{"formula": "bare Cu(100) following fluorine adsorption, 7.9 × 10¹⁴ cm⁻² F added", "case": "removal of one surface atom as CuF2(g), A = 1.01 nm² per surface cell", "xc": "r²SCAN+rVV10", "remark": "not checked against measurements; an upper bound", "E_removal (easiest site found, any ligands from the surface) [eV]": 4.07}
{"formula": "2H-aluminium nitride", "case": "B–Li defect pair (B_Al–Li_Al), charge 0, spin 1, about C1 symmetry, nucleus: Al with 4 N at 1.87 to 1.91 Å, 4.57 Å from the atom with the most spin", "xc": "DD-PBE0 on HSE06 geometries", "aluminum-27 nuclear quadrupole coupling eQV_zz/h [MHz]": 5.00, "atomic spin population (Voronoi partitioning) [electrons]": -0.004}
{"formula": "β-Si₃N₄(0001) functionalized with NH₂ at 6.0/nm² and NH at 6.0/nm²", "case": "band of the twist of NH2 bonded to Hf and Si (mixed with the rock of NH2 bonded to Hf and Si; the lower in wavenumber of 2 such; one mode per cell) at the reacting site before the step N-H* + N-Hf(NH2)3* → (N)2Hf(NH2)2* + NH3 (earlier: HfCl4 binds at N-H and loses Cl as HCl, then NH3 replaces the grafted group's Cl with NH2, releasing HCl (three times)), A_cell = 1.5 nm²", "xc": "DFT-PBEsol", "remark": "not checked against measurements; rough, from few k-points", "infrared intensity per cell, sum of the two in-plane polarizations [km/mol]": 160}
{"formula": "(0001) surface of α-quartz (SiO₂) with 9.7 geminal silanol groups per nm²", "case": "surface O atom (bonded to Si, and to In of the adsorbate; accepting an H bond from O; level with the adsorbate-free surface's top heavy atom) beside the adsorbed product of the step O-H* + InMe3 → O-InMe2* + CH4, adsorbed at an areal density of 0.70/nm²", "xc": "r²SCAN on r²SCAN+rVV10 geometries", "remark": "the product may have lower forms", "ground-state q_Bader(O) [e]": -1.50, "final-state Bader charge of O, including the core-hole charge [e]": -0.86}
{"formula": "aqueous oxidation of the Ge-Ge bond of Ge(OH)2-Ge on an edge of a ten-atom cage cut from germanium and capped with H, as on a (100) face (a cluster model of germanium) by H2O2", "case": "one-step oxidation, [etchant] = 1 M, 3 extra explicit H2O", "xc": "ωB97M-V/SMD//B3LYP-D4", "remark": "this method missed its lab check", "ΔG of the reactant complex vs. separated reactants (25 °C) [kJ mol⁻¹]": 12.4, "Gibbs free energy of activation from the separated reactants, 2 × Ge–O formed, Ge–Ge and O–O broken, T = 25 °C [kJ mol⁻¹]": 131.0, "product-complex free energy at 25 °C, referenced to the free reactants [kJ mol⁻¹]": -355.2}
{"formula": "amorphous In-Ga oxide (In:Ga = 1:2)", "case": "In atom (bonded to 5 O; to 6 O without the defect; 3.21 Å from the defect) at an O vacancy (charge +2; the missing O was bonded to 3 Ga; nearest metals Ga at 2.1 Å, Ga at 2.4 Å, Ga at 2.5 Å, In at 3.2 Å and Ga at 3.3 Å)", "xc": "DFT (r2SCAN)", "remark": "not checked against measurements; a learned potential made the glass; without the cell's charged background, about 0.2 eV higher per unit of positive charge; with the core hole its sign may differ", "initial-state ΔBE(In 1s) vs. the In mean in the defect-free film [eV]": 0.08, "initial-state indium 1s core-electron binding energy minus that of the same atom without the defect [eV]": 0.29}
{"formula": "beta-gallia", "case": "Re on the Ga site, charge +2, spin 1, on the Ga site with 6 O at a mean 2.00 Å, about C1 symmetry, nucleus: Ga with 6 O at 1.90 to 2.18 Å, 3.14 Å from the atom with the most spin", "xc": "PBEsol on HSE06 geometries", "remark": "the isotropic part lacks core polarization", "A_iso(⁶⁹Ga) [MHz]": 96.0, "anisotropic part (A∥ − a_iso)/2 of the ⁶⁹Ga hyperfine interaction [MHz]": 2.27}
{"formula": "Ru(0001), with a full layer of H in fcc hollows", "case": "surface Ru atom (bonded to 3 H and 9 Ru, and to Si of the adsorbate; 0.2 Å above the adsorbate-free surface's top heavy atom) beside intact adsorbed SiF2, coverage 0.99 per nm²", "xc": "r²SCAN ΔSCF on r²SCAN+rVV10 geometries", "remark": "its lab check passed, but had no case like this; a bond of the surface opens", "EB(Ru 3d5/2) (EF = 0, calibrated to one experimental line) [eV]": 280.04, "Ru 3d5/2 BE shift from the substrate signal [eV]": 0.04, "initial-state Ru 3d5/2 chemical shift referenced to the substrate signal [eV]": -0.07, "core-hole screening contribution to the Ru 3d5/2 BE shift relative to the substrate signal [eV]": 0.11}
{"formula": "KTaO₃ (perovskite, 8 f.u. cell, 4 Nb in place of Ta)", "case": "SQS (one configuration), zero-stress relaxation, monoclinic Cc, pseudocubic a ≤ b ≤ c, single domain at 0 K, constant strain (clamped)", "xc": "DFT (LDA)", "remark": "the same calculation in r2SCAN+rVV10 missed its lab check; the cell is polar, so this may be a frozen ferroelectric's response; the soft mode is very sensitive to the pseudopotentials", "lowest principal static dielectric constant": 154, "second-largest principal static dielectric constant": 217, "maximum principal static relative permittivity": 234}
{"formula": "hydroxylated bixbyite-type In₂O₃(111), 3.4 bridging OH/nm²", "case": "etch step *In + *OH + HF(g) + HF(g) → *In-F + HF(g) + H2O(g) (HF turning OH into H2O, with a second HF as the proton's relay), 1.78 nm² slab model", "xc": "rev-vdW-DF2//r²SCAN+rVV10", "remark": "not checked against measurements; includes a rearrangement after desorption", "energy cost of releasing both volatile products from the surface into the gas phase [eV]": 1.66}
{"formula": "protonolysis reaction Ta(CH₃)₃Cl₂(g) + HI(g) → Ta(CH₃)₃ClI(g) + HCl(g)", "xc": "transition-state theory with Eckart tunneling on ωB97M-V//ωB97X-D3(BJ)", "remark": "this method missed its lab check on rates", "log10(k∞/cm³ molecule⁻¹ s⁻¹) at 100 °C": -23.6, "log10(k∞/cm³ molecule⁻¹ s⁻¹) at 200 °C": -21.4, "log10(k∞/cm³ molecule⁻¹ s⁻¹) at 300 °C": -20.0, "log10(k∞/cm³ molecule⁻¹ s⁻¹) at 400 °C": -18.9}
{"formula": "an extra Ge atom in amorphous W50Si20N30", "case": "relaxed from the largest voids, mean over sites", "xc": "RPBE on r²SCAN geometries", "remark": "not checked against measurements; a learned potential made the glass; the glass settled further at some sites", "formation energy in the Ge-rich limit (bulk Ge reference) [eV]": 0.57}